Calculated properties

1. ZrTiN (space group Cmmm): DFT-LDA (remark: doubtful: it includes the strain energy of another functional's geometry) energy of mixing ΔE_mix (reference states: Zr₂N and Ti₂N, both in space group Pnnm) 29.88 meV atom⁻¹